First-principles data

an O vacancy with added 2 H near the interface of amorphous SiO2 on amorphous InGaZnO4 (model 2), 1.8 Å into the amorphous SiO2 from interface 2; TASK (remark: one site in one model; one charge is only metastable; the same calculation in HSE06 missed its lab check); defect level (+2/+1) above E_V of a-InGaZnO4 3.49 eV